Formula & Symmetry & Theory & CBM effective mass [m0] \\
\hline
CaMgSe2 & P4/mmm & PBEsol+D3 & 0.28 \\